Simulation summary

compound, symmetry, system, method, result, lab value
MgSc2Br6, C2/m, "neutral interstitial scandium, 27 atoms per supercell", rev-vdW-DF2, DOS near E_F (about ±0.4 eV) 0.515 states/eV per atom, -
WIrRh2, Amm2, -, DFT-r2SCAN, DOS near E_F (about ±0.4 eV) 0.647 states/eV per atom, -
Zr2TiMo3N6, P312, "neutral Ti-on-Mo antisite (site 1 of 3), 36-atom cell", DFT-PBEsol, DOS near E_F (about ±0.4 eV) 0.334 states/eV per atom, -
Ta9MoNb2C6, P3m1, distant dopant pair, DFT-PBEsol, DOS near E_F (about ±0.4 eV) 0.343 states/eV per atom, -
CaLaCo4, F-43m, "substitutional tantalum impurity at the calcium site, sublattice concentration 1/4", DFT-PBEsol, DOS near E_F (about ±0.4 eV) 1.354 states/eV per atom; degree of spin polarisation around E_F -37.65 %; net magnetic moment of the simulation cell (spin only) 8.059 μ_B; largest atomic spin magnetic moment 0.756 μ_B, -
ordered CoNiGe1.5Si2.5, Cm, "substitutional iron impurity at the cobalt site (next to 4 Ge and 4 Si), 25% Fe doping", DFT-r2SCAN, DOS near E_F (about ±0.4 eV) 0.277 states/eV per atom, -
Ir3Rh5Co8, P3m1, "Fe substituting for Co (site 8 of 8), 12.5% Fe", DFT-r2SCAN, DOS near E_F (about ±0.4 eV) 0.972 states/eV per atom; degree of spin polarisation around E_F -30.44 %; net magnetic moment of the simulation cell (spin only) 18.07 μ_B; largest atomic spin magnetic moment 2.983 μ_B, -
BC2V6, R-3, -, WC, DOS near E_F (about ±0.4 eV) 0.753 states/eV per atom, -
SrAg5, F-43m, "substitutional sodium impurity at the strontium site, sublattice concentration 1/4", LAK, DOS near E_F (about ±0.4 eV) 0.339 states/eV per atom, -
Cu4In2SnSb, Pm, -, DFT-HSE06, DOS near E_F (about ±0.4 eV) 0.282 states/eV per atom; enthalpy of mixing ΔH_mix from the Pmc21 end members Cu2InSn and Cu2InSb 0.904 meV atom⁻¹, -
hcp nickel, P63/mmc, "substitutional manganese atom, sublattice concentration 1/36", DFT-r2SCAN, DOS near E_F (about ±0.4 eV) 1.339 states/eV per atom; degree of spin polarisation around E_F -76.95 %; net magnetic moment of the simulation cell (spin only) 27.38 μ_B; largest atomic spin magnetic moment 3.544 μ_B, -
Pd2Ge, P31m, "substitutional lead impurity at the germanium site (site 1 of 2), sublattice concentration 1/9", r2SCAN+rVV10, DOS near E_F (about ±0.4 eV) 0.228 states/eV per atom, -
SnGe, P-4m2, "Mn substituting for Sn (site 1 of 2), 1 in 16", DFT-PBEsol, DOS near E_F (about ±0.4 eV) 0.203 states/eV per atom; degree of spin polarisation around E_F 9.03 %; net magnetic moment of the simulation cell (spin only) 3.88 μ_B; largest atomic spin magnetic moment 3.531 μ_B, -
Ru2Cu7Al3, P3m1, "substitutional zinc impurity at the copper site (next to 4 Al and 10 Cu), 14.3% Zn doping", DFT-HSE06, DOS near E_F (about ±0.4 eV) 0.353 states/eV per atom, -
PtSnNb2S8, -, atomically thin sheet, optB88-vdW, DOS near E_F (about ±0.4 eV) 0.327 states/eV per atom, -
AgPd5InSb, I4mm, -, MS-PBEl, DOS near E_F (about ±0.4 eV) 0.429 states/eV per atom, -
YB2C2, P4/mbm, "neutral vacancy on the yttrium sublattice, 40 atoms per supercell", DFT-PBEsol, DOS near E_F (about ±0.4 eV) 0.127 states/eV per atom, -
Ra2LuMoO6, Fm-3m, -, DFT-HSE06, DOS near E_F (about ±0.4 eV) 0.358 states/eV per atom, -
Co3Ga4, R-3m, -, DFT-HSE06, DOS near E_F (about ±0.4 eV) 0.460 states/eV per atom, -
Zr4Bi3, I-43d, "Sn substituting for Bi, 1 in 12", DFT-HSE06, DOS near E_F (about ±0.4 eV) 0.574 states/eV per atom, -
ZrMn4In, F-43m, -, DFT-HSE06, DOS near E_F (about ±0.4 eV) 0.403 states/eV per atom; degree of spin polarisation around E_F -33.25 %; largest atomic spin magnetic moment 4.170 μ_B, -
hR24-WB3, R-3m, "C substituting for B, 1 in 24", DFT-PBEsol, DOS near E_F (about ±0.4 eV) 0.126 states/eV per atom, -
Pd12Ag3Ga, P4/mmm, "substitutional copper impurity at the silver site (site 1 of 2), sublattice concentration 1/6", optPBE-vdW, DOS near E_F (about ±0.4 eV) 0.938 states/eV per atom, -
Ca3FeN3, Cmcm, -, PBEsol+SOC, DOS near E_F (about ±0.4 eV) 0.456 states/eV per atom; largest atomic spin magnetic moment 1.584 μ_B; magnitude of the largest atomic orbital magnetic moment 0.025 μ_B, -
Sc2PS, Pmmn, -, SG4, DOS near E_F (about ±0.4 eV) 0.363 states/eV per atom, -
Ca2Ag4ZnGa3, C222, "substitutional germanium impurity at the gallium site (4-fold site), sublattice concentration 1/9", DFT-HSE06, DOS near E_F (about ±0.4 eV) 0.383 states/eV per atom, -
NbMoCo2Si2, Pmn21, -, DFT-PBEsol, DOS near E_F (about ±0.4 eV) 0.634 states/eV per atom; enthalpy of mixing ΔH_mix from the Pnma end members NbCoSi and MoCoSi -4.544 meV atom⁻¹, -
Zr3Ti4As4, Immm, "substitutional germanium impurity at the arsenic site (8-fold site), 25% Ge doping", r2SCAN+D3(BJ)-ATM+SOC, DOS near E_F (about ±0.4 eV) 0.654 states/eV per atom, -
AuCu3-type UIn3, -, -, DFT-HSE06, DOS near E_F (about ±0.4 eV) 0.333 states/eV per atom; largest atomic spin magnetic moment 2.573 μ_B, "ordered moment 1 μB (AuCu3 type, for U, neutron diffraction or Mössbauer)"
La2Pd3AuP4, C222, -, HSEsol, DOS near E_F (about ±0.4 eV) 0.260 states/eV per atom, -
Ca4Zn3In, I4/mmm, "neutral Zn vacancy (site 2 of 2), 32-atom cell", HISS, DOS near E_F (about ±0.4 eV) 0.535 states/eV per atom, -
Co5Pt2Pd, I4/mmm, "Ni substituting for Co (next to 8 Co and 4 Pt), 1 in 20", r2SCAN+rVV10, DOS near E_F (about ±0.4 eV) 0.855 states/eV per atom; degree of spin polarisation around E_F -68.85 %; net magnetic moment of the simulation cell (spin only) 43.44 μ_B; largest atomic spin magnetic moment 2.135 μ_B, -